Computed values

Q: What does r2SCAN meta-GGA give for amorphous Ti42Si8N50 (without spin) (remark: not checked against measurements; a learned potential made the glass; rough, from one cell)?
A: The bulk modulus is 180 GPa.

Q: What does r2SCAN meta-GGA give for orthorhombic TiSi (titanium monosilicide) (space group Pnma)?
A: The frozen-ion bulk modulus K (uniform strain) is 155 GPa.

Task: estimate the r2SCAN meta-GGA result for amorphous Pd78Cu6Si16 (a-Pd78Cu6Si16) (ISPIN = 1) (remark: not checked against measurements; a learned potential made the glass; rough, from one cell).
Answer: bulk modulus 170 GPa

Q: What does r2SCAN meta-GGA give for cubic Mo3Si (trimolybdenum silicide) (space group Pm-3n)?
A: The frozen-ion bulk modulus K (uniform strain) is 265 GPa.